Simulation summary

PBEsol+SOC gives Pb incorporated on the Al sublattice (Pb_Al) (8-fold site) in rhombohedral RhCo2NiAl4 (R-3m, #166) (6.25% Pb) a mean density of states in a window of roughly ±0.4 eV centred on EF of 0.515 states/eV per atom, a net spin magnetization integrated over the cell of 5.285 μ_B, a maximum spin magnetic moment on a single atom of 0.545 μ_B and a maximum absolute site-resolved orbital moment m_orb of 0.033 μ_B. r²SCAN-L gives Al incorporated on the Sn sublattice (Al_Sn) in cubic Nb6FeSn (Pm-3, #200) (1 in 4) a mean density of states in a window of roughly ±0.4 eV centred on EF of 1.007 states/eV per atom.